Task: estimate the hybrid DFT (HSE06) result for monoclinic Y15TiO16(O2)8 (No. 8).
Answer: theoretical band gap 2.77 eV

Task: estimate the r2SCAN, from the Fermi surface result for tetragonal ZrNi2Al5 (No. 139).
Answer: mean plasma frequency 4.21 eV

Q: What does r2SCAN, against HSE06's band edges give for a Co interstitial (Co_{i}) in tetragonal strontium hafnate (No. 140)?
A: The defect's donor level, below the conduction-band bottom is 1.53 eV, the defect's deepest level, from the nearer band edge is 2.64 eV and the defect's acceptor level, above the valence-band top is 4.48 eV.

Task: estimate the evGW0 result for monoclinic HgZn2S3 (No. 9).
Answer: theoretical band gap 2.44 eV

Task: estimate the DFT (r2SCAN) result for a (20-21)-oriented hexagonal calcium digermanide surface (No. 186).
Answer: surface energy 0.86 J/m²

Task: estimate the DFT (r2SCAN) result for monoclinic Ag2CoO5 (No. 15).
Answer: net moment 0.00 μB per atom

Q: What does hybrid DFT (HSE06) give for monoclinic Na2Ni2B12O21 (No. 15)?
A: The theoretical least direct gap is 5.47 eV.

Q: What does DFT (r2SCAN) give for a neutral O vacancy (V_{O}) in scheelite-type barium tungstate (No. 88)?
A: The change of the net moment by a vacancy is 0.00 μB.

Task: estimate the DFT (r2SCAN) result for orthorhombic V3TcB4 (No. 44).
Answer: density 6.67 g/cm³, energy above competing phases -3 meV/atom, cohesive energy 6.43 eV/atom and states at Fermi level 0.44 per eV per atom

Q: What does r2SCAN, from the elastic constants give for rhombohedral Sc3AlO6 (No. 148)?
A: The longitudinal sound speed of a polycrystal is 9.07 km/s, the shear sound speed of a polycrystal is 4.94 km/s and the Debye temperature from the elastic constants is 734 K.

Q: What does DFT (r2SCAN) give for hexagonal Ti2Al3C4 (No. 194)?
A: The volume is 10.8 Å³ per atom.

Task: estimate the r2SCAN+rVV10 result for monoclinic Ag4AlF7 (No. 12).
Answer: bulk modulus 56 GPa